First-principles data

compound	symmetry	system	theory	remark	zero-phonon line (ZPL) for electron capture at q = 0 [eV]	relaxation energy for electron capture in charge state 0 [eV]	⟨ħω⟩ (e⁻ capture, initial q = 0) [meV]	classical ΔEb for nonradiative electron capture at charge 0 [eV]	luminescence band maximum for radiative capture of an electron by the defect with charge 0 [eV]	photoluminescence linewidth at 300 K for recombination of a conduction-band electron with the defect in charge state 0 [eV]
C24H18Cu2I2N4O3	C2	H vacancy, site 4c at 0.13 0.89 0.68	r2SCAN+rVV10 with HSE06 band edges	further charges may be stable	1.31	0.37	107	0.59	0.94	0.48